DFT results

When TiNiGe (F-43m) (on the lattice of TiNiSn) is calculated with DFT (PBE), the shear modulus (Hill average) is 56.66 GPa, the Young's modulus (Hill average) is 133.4 GPa, the elastic constant C11 is 128.3 GPa, the elastic constant C12 is 39.25 GPa and the elastic constant C44 is 66.60 GPa.
When AgNiAl3 (P3m1, trigonal) is calculated with SevenNet-0 (machine-learned potential), the shear modulus (Hill average) is 25.88 GPa, the Young's modulus (Hill average) is 72.07 GPa, the elastic constant C11 is 151.5 GPa, the elastic constant C12 is 104.9 GPa, the elastic constant C13 is 87.01 GPa and the elastic constant C33 is 145.1 GPa.
We ran LDA+U on KLaTi2O6 (Fm-3m, cubic) (lattice fixed to that of KLaHf2O6) and found that its shear modulus (Hill average) is 74.20 GPa, its Young's modulus (Hill average) is 177.3 GPa, its elastic constant C11 is 176.5 GPa, its elastic constant C12 is 57.12 GPa and its elastic constant C44 is 85.82 GPa.
We ran MACE-MPA-0 (machine-learned potential) on TaCr5N6 (C2/m) and found that its shear modulus (Hill average) is 121.7 GPa and its Young's modulus (Hill average) is 314.8 GPa.